Computed values

Si$_{0.69}$Al$_{0.31}$O$_{0.74}$N$_{0.74}$ glass | r2SCAN+rVV10 (remark: a learned potential made the glass) | Cahill-Pohl minimum thermal conductivity at 300 K: 1.5 W/(m K) | Cahill-Pohl minimum thermal conductivity at high temperature: 2.0 W/(m K) | longitudinal speed of sound: 8.63 km/s | transverse speed of sound: 4.91 km/s
HfO$_2$-SrO-Ta$_2$O$_5$ glass (32.8 mol% SrO and 5.8 mol% Ta$_2$O$_5$, balance HfO$_2$) | r2SCAN+rVV10 (remark: a learned potential made the glass; this method failed its lab check; its conductivities tend to be low) | Allen-Feldman thermal conductivity at 300 K: 0.707 W/(m K) | thermal diffusivity at 300 K: 0.306 mm²/s
Ta$_{0.2857}$O$_{0.7143}$ glass, P on the Ta site, site-averaged | HSE (remark: this method missed its lab check; a learned potential made the glass) | vertical level above valence band (charge -2 to -1): 1.30 eV | vertical level below conduction band (charge -2 to -1): 3.59 eV
SiO$_2$-Al$_2$O$_3$ glass (29.9 mol% Al$_2$O$_3$, balance SiO$_2$) | r²SCAN (remark: a learned potential made the glass) | static dielectric constant: 5.618